DFT results

| Formula | Symmetry | Case | Theory | Result |
|---|---|---|---|---|
| Y3Tl | Pm-3m | +0.75% biaxial strain in the (111) plane | OFR2 | DOS near EF (about ±0.2 eV) 1.515 states/eV per atom; average Fermi velocity 2.216 10⁵ m/s; strain-induced change in total energy 0.918 meV/atom; half-trace of the in-plane stress tensor (compression negative) 0.729 GPa |
| Tl2CrFCl3 | Immm, no. 71 | - | vdW-DF2 | DOS near EF (about ±0.2 eV) 0.255 states/eV per atom; near-EF spin polarization 100 %; max. atomic spin moment ms 3.803 μB |
| WPtS4 | P2/m, no. 10 | - | r²SCAN | DOS near EF (about ±0.2 eV) 0.436 states/eV per atom |
| Ni2CoCuSn4 | P-3m1, no. 164 | - | AM05 | DOS near EF (about ±0.2 eV) 0.615 states/eV per atom |